Calculations on Ba2NdSbO6 in R-3 with the free ion's multiplets yield an effective paramagnetic moment μ_eff of the isolated f-electron ion at 300 K of 3.7 μ_B.
With the free ion's multiplets, we obtain for Pr3AsSe2 in Immm an effective paramagnetic moment μ_eff of the isolated f-electron ion at 300 K of 3.6 μ_B.
With the free ion's multiplets, we obtain for Chevrel-phase NdMo6Se8 an effective paramagnetic moment μ_eff of the isolated f-electron ion at 300 K of 3.7 μ_B.
With the free ion's multiplets, we obtain for PrY3Zn2 in P4/mmm an effective paramagnetic moment μ_eff of the isolated f-electron ion at 300 K of 3.6 μ_B.